First-principles data

At the r2SCAN level, a neutral hafnium-site vacancy in orthorhombic Hf3P2 (#62) (Wyckoff 4c, x = 0.37, y = 0.25, z = 0.07, hafnium-rich) shows a formation energy of 2.2 eV.
At the r2SCAN level, a neutral cadmium-site vacancy in monoclinic CdO6Pb2Te (#15) (Cd-rich limit) shows a formation energy of 4.5 eV.